{"compound": "clean W(110) vs. a-Si3N4, σ(NH2) = 4.3 nm⁻², σ(NH) = 4.3 nm⁻²", "system": "initial uptake of MoCl5 after the inhibitor trimethoxy(phenyl)silane (100 Pa; a full layer wherever it stays), precursor partial pressure 10 Pa", "method": "transition-state theory on r2SCAN+rVV10 (no better than guessing on published processes)", "remark": "this method missed its lab check on sticking probabilities; first steps on ideal surfaces, not a film's selectivity; one patch of a glass that a learned potential made; the slab has a lower form; this approach missed its lab check on selectivity; uptake on Si3N4 may be too high; uptake on W(110) may be too high", "log10 of the relative uptake rate on W(110) versus Si3N4 at 250 °C": 0.0, "log10 of the relative uptake rate on W(110) versus Si3N4 at 400 °C": 0.1, "log10 of the relative uptake rate on W(110) versus Si3N4 at 550 °C": 0.5}